Simulation summary

[GGA-PBEsol] CsI2 (C2/m), -2% biaxial strain in the (100) plane (remark: without LO-TO splitting): maximum zone-center phonon frequency (no LO-TO splitting) = 161 1/cm
[HSE] Fe₂Co (I4/mmm), at 4 gigapascals (remark: without LO-TO splitting): maximum zone-center phonon frequency (no LO-TO splitting) = 331 1/cm
[optB88-vdW] GeSe₂ (germanium diselenide) (P6₃mc) (remark: without LO-TO splitting): maximum zone-center phonon frequency (no LO-TO splitting) = 262 1/cm
[GGA-PBEsol] ScAl₂B₆ (P6/mmm) (remark: without LO-TO splitting): maximum zone-center phonon frequency (no LO-TO splitting) = 962 1/cm